DFT results

| crystal | space group | system | theory | remark | highest zone-center phonon frequency [cm⁻¹] |
|---|---|---|---|---|---|
| LaTlSe2 (lanthanum thallium selenide) | P6_3/mmc, hexagonal | - | r2SCAN | without LO-TO splitting | 190 |
| MgCdHg3S5 (magnesium cadmium mercury sulfide) | R3m, rhombohedral | -1.5% biaxial strain in the (10-10) plane | PBEsol | without LO-TO splitting | 358 |
| intermetallic W2V3 | Fmmm, orthorhombic | on the lattice of Ta2V3 | PBEsol | without LO-TO splitting | 242 |
| intermetallic SrAg2Ga | R-3m, rhombohedral | +1.6% uniaxial strain along [1-100] | PBEsol | without LO-TO splitting | 174 |